Calculated properties

formula; symmetry; theory; hole mass in the heaviest direction [mₑ]; holes' distance to the next band at their edge [eV]; holes' least distance to the next band, among the states near their edge [eV]; distance from the holes' edge to the other spin's [eV]
ordered Mg₀.₅Cd₀.₅Te; I4̄2d, no. 122; r2SCAN+rVV10; 0.78; 0.01; 0.00; 0.00
ZrGeO₄; I4₁/a, no. 88; r²SCAN; 24.91; 0.00; 0.00; 0.00